Computed values

- InSbS<sub>4</sub> [P2/m], -1.5% strain along the [010] axis, no transverse cell relaxation: HSE06+D3 mean distance to the nearest neighbour 2.512 Å, shortest distance from In to its first shell of neighbours 2.583 Å, longest distance from In to its first shell of neighbours 2.642 Å